With rev-vdW-DF2, we obtain for the dissociation of adsorbed Si3H8 into adsorbed SiH3SiHSiH3 and H on F-covered, Si-terminated tetragonal MoSi2(112) (14.5 F nm⁻²) (periodic surface cell of 1.24 square nanometres) (remark: this method missed its lab check on clean surfaces' barriers; the surface itself rearranges; the layer rearranges into a lower form than its reference; the layer has a lower arrangement that the search missed; counts from the reactant's rearranged layer; may include a further rebuilding of the surface) an activation energy (E_a) relative to the adsorbed reactant state of 1.26 eV.
With RPBE//rev-vdW-DF2, we obtain for the reaction Ni(CH2CHCH2)(Cp)* → Ni(CH2CHCH)(Cp)* + H* on Ni-terminated δ-Ni2Si(100) (axes b < a < c) precovered with 2.9 N(CH3)2 per nm² (periodic surface cell of 1.05 square nanometres) (remark: the layer rearranges into a higher form than its reference, and a lower one may exist; an adsorbate's ring lies on the surface, and has nearly left its metal; the surface itself rearranges; the reactant is unbound in this method, so this means little) an activation energy (E_a) relative to the adsorbed reactant state of 0.74 eV.
Calculations on H atom transfer from adsorbed CH2C(CH)CH2 to the Al-terminated NiAl(100) surface, leaving CH2C(C)CH2* with rev-vdW-DF2 (remark: this method missed its lab check; an H atom lies under the surface at this top, so a lower path may exist; a much lower path may exist) yield an activation energy (E_a) relative to the adsorbed reactant state of 1.78 eV.
Calculations on the reaction CH4* → CH3* + H* on Rh(100) with rev-vdW-DF2 (remark: this method missed its lab check) yield an activation energy (E_a) relative to the adsorbed reactant state of 0.47 eV and an E_a,app (from the gas-phase reactant) of 0.32 eV.
Calculations on MoO2I2* → MoO2I* + I* on Mo(321) already carrying 12.6 × 10¹⁴ NH/cm² (periodic surface cell of 1.11 square nanometres) with r2SCAN+rVV10//rev-vdW-DF2 (remark: the same calculation in rev-vdW-DF2 missed its lab check on clean surfaces' barriers; it may split as it lands) yield an activation energy (E_a) relative to the adsorbed reactant state of 0.52 eV.
Calculations on the reaction Al(CH3)(Cp)* → Al(CH3)* + (Cp)* on Al/Ru-terminated RuAl(110) with r2SCAN+rVV10//rev-vdW-DF2 (remark: the same calculation in rev-vdW-DF2 missed its lab check; an adsorbate's ring lies on the surface, and has nearly left its metal; the slab's lower magnetic state isn't used) yield an activation energy (E_a) relative to the adsorbed reactant state of 0.12 eV.
With rev-vdW-DF2, we obtain for the reaction Al(C2H5)I2* → AlI2* + C2H5* on Al-terminated D023-ZrAl3(110) (remark: this method missed its lab check; the saddle has no imaginary mode on a rigid slab) an activation energy (E_a) relative to the adsorbed reactant state of 0.23 eV and an E_a,app (from the gas-phase reactant) of -1.97 eV.
With rev-vdW-DF2, we obtain for the CCCC(CF2)O* → CCCC(CF)O* + F* step on the (001) face of Al/Cu-terminated η2-CuAl, indexed with b < c < a (remark: this method missed its lab check; the saddle has no imaginary mode on a rigid slab; the saddle is mainly another motion than the bond's breaking) an activation energy (E_a) relative to the adsorbed reactant state of 0.23 eV.
Calculations on the reaction cyclo[CH(SiCl3)CHCHCHCH]* → cyclo[CH(SiCl2)CHCHCHCH]* + Cl* on Si-terminated HfSi(210) (axes b < c < a) with rev-vdW-DF2 (remark: this method missed its lab check) yield an activation energy (E_a) relative to the adsorbed reactant state of 0.33 eV and an E_a,app (from the gas-phase reactant) of -0.83 eV.
With r2SCAN+rVV10//rev-vdW-DF2, we obtain for the reaction CH3N* → CH2N* + H* on Pt(111) (remark: the same calculation in rev-vdW-DF2 missed its lab check) an activation energy (E_a) relative to the adsorbed reactant state of 1.07 eV.
Calculations on the reaction Sc(acac)3* → Sc(acac)2* + acac* on Al/Sc-terminated Al3Sc(111) precovered with 6.9 H per nm² (2.03 nm² cell, acac: acetylacetonate) with rev-vdW-DF2 (remark: this method missed its lab check on clean surfaces' barriers; the search may have missed a lower arrangement of the layer; DFT didn't follow the whole path) yield an activation energy (E_a) relative to the adsorbed reactant state of 1.16 eV, an E_a,app (from the gas-phase reactant) of -1.06 eV and a transition-state destabilisation relative to the clean surface, both energies referenced to the gas (positive = less stable) of 1.31 eV.
With r2SCAN+rVV10//rev-vdW-DF2, we obtain for the reaction HCOOH* → HCO* + OH* on Ir(111) precovered with 7.8 Cl per nm² (1.03 nm² cell) (remark: the same calculation in rev-vdW-DF2 missed its lab check on clean surfaces' barriers; the layer rearranges into a higher form than its reference, and a lower one may exist; the search may have missed a lower arrangement of the layer) an activation energy (E_a) relative to the adsorbed reactant state of 0.99 eV, an E_a of the reverse step, with the products adsorbed apart as the reference of 0.37 eV and an E_a,app (from the gas-phase reactant) of 0.64 eV.